First-principles data

Compound  Space group  System  Theory  Calculated largest energy gap near the Fermi level [eV]  Calculated energy of the lowest unoccupied state relative to the highest occupied state [eV]  Total magnetic moment per cell [Bohr magnetons]  Maximum local spin moment [Bohr magnetons]
Rb3Li2I5  Immm  Se substituting for I (4-fold site), 1 in 25  HISS  2.649  2.028  1  0.549